DFT results

When the (0001) surface of β-tritin tetranitride (film 6.9 angstroms in thickness) is calculated with r2SCAN meta-GGA, the γ_surf is 1.8 J/m^2.
When PbHfBa2O6 in P4/mmm is calculated with DFT (PBEsol), the lattice parameter along the a axis is 4.219 Å, the c is 8.415 Å, the mass density is 8.385 g/cm3, the average nearest-neighbor distance is 2.262 Å and the mean interatomic distance between hafnium and its 6 nearest neighbouring atoms is 2.089 Å.
We ran PBEsol+D3(BJ) on a two-dimensional (2D) nanosheet of GaIn3TeSe3 in Cm (1 layer thick) (remark: doubtful) and found that its conduction band minimum below the vacuum level is 4.4 eV.
We ran r2SCAN meta-GGA on double perovskite ReLiBa2O6 and found that its effective mass of electrons is 1.07 m_0.
When the (010) surface of Ge2SiN4 in P2_1/m (film 7.6 angstroms in thickness) is calculated with DFT (PBE), the average nearest-neighbor distance is 1.751 Å, the slab thickness between the outermost nuclei is 6.702 Å and the minimum interatomic distance is 1.627 Å.
We ran PBE+D3 on the (110) surface of rock salt lithium chloride in Fm-3m (film 9.0 angstroms in thickness) and found that its conduction band minimum below the vacuum level is 1.2 eV.
We ran HSE06 hybrid DFT on the (100) surface of α-plumbic oxide in Pbcn (film 10.1 angstroms in thickness) and found that its computed Eg (direct) is 1.015 eV.
We ran DFT (PBE) on the (110) surface of hafnon (hafnium(IV) silicate) (film 4.7 angstroms in thickness) and found that its E_vac − E_VBM is 7.8 eV.
We ran DFT (PBE) on a neutral In vacancy in wurtzite InAs in P63mc (under -3% of biaxial strain in the (0001) plane, 36-atom cell) and found that its average nearest-neighbor outward relaxation at the defect site is -0.410 Å and its displacement d_max of the most displaced host atom is 0.431 Å.
When the (11-20) surface of InAlPSb in P3m1 (4.3 Å film) is calculated with DFT (PBE), the conduction band minimum below the vacuum level is 3.7 eV.
We ran vdW-DF on a two-dimensional (2D) nanosheet of ZnMnCl4 in C2/m (1 layer thick) (remark: doubtful) and found that its effective mass of electrons is 1.79 m_0.
When a two-dimensional (2D) nanosheet of diantimony trisulfide (Sb2S3) in R-3m (number of layers: 2) is calculated with r2SCAN meta-GGA, the conduction band minimum below the vacuum level is 5.0 eV.
We ran DFT (PBEsol) on lead monosulfide (PbS) in I4/mmm (with -0.5% equibiaxial strain applied parallel to (001)) and found that its computed max. energy gap near EF is 0.216 eV and its computed E_LUMO − E_HOMO is 0.216 eV. As measured, unstrained PbS (Fm-3m) has a band gap of 0.41 eV (bulk).
When the (100) surface of SnGeO4 in Cmmm (13.1 Å film) is calculated with DFT (PBE), the E_vac − E_VBM is 7.9 eV.
When the (11-20) surface of WMoN in R3m (7.2 Å film) is calculated with r2SCAN meta-GGA, the electron work function is 4.2 eV.
We ran r2SCAN meta-GGA on Al2Ga2Sc3LuO12 in R3 and found that its V/N is 10 Å³ per atom.